{"formula": "Si9As13Te22.6S55.4 glass", "xc": "r2SCAN+D3", "remark": "a learned potential made the glass", "per-atom formation energy [eV/atom]": -0.152}